With transition-state theory on ωB97M-V//r²SCAN+rVV10 with a CCSD(T) cluster correction, we obtain for the etch step (*O)2Si(OH)2 + HF(g) + HF(g) → (*O)SiF(OH)2 + *OH + HF(g) (HF breaking the Si-O back bond, with a second HF as the proton's relay) on a-SiO2 with 4.1 OH/nm² (at a site where one Si atom starts bonded to O at 1.60, O at 1.63, O at 1.64, O at 1.64 Å, 1.45 nm² cell) (remark: r2SCAN+rVV10 missed its lab check on barriers; a higher saddle may lie on the way; one patch of a glass that a learned potential made; one site of one small amorphous model; the surface is metastable, as it has a lower form) a log10 of the rate constant of crossing the barrier in s⁻¹ (from the adsorbed state, 25 °C) of -15.0, a log10 of the rate constant of crossing the barrier in s⁻¹ (from the adsorbed state, 250 °C) of -3.7 and a log10 of the rate constant of crossing the barrier in s⁻¹ (from the adsorbed state, 600 °C) of 2.2.